Computed values

Formula	Space group	Case	Method	Band gap of the r2SCAN run from which G0W0 starts [eV]
CdMn3O4	Pm-3m	start: r²SCAN	DFT (r2SCAN)	0.93